DFT results

- CH2CHCH* dissociation into C2H2* and CH2* on the CoSi2(110) surface: non-spin-polarized r2SCAN+rVV10//rev-vdW-DF2 (remark: the same calculation in rev-vdW-DF2 missed its lab check; these minima needn't be the lowest) forward activation energy from the local minimum immediately preceding the transition state 0.668 eV, reverse Ea from the product-side minimum next to the TS 0.368 eV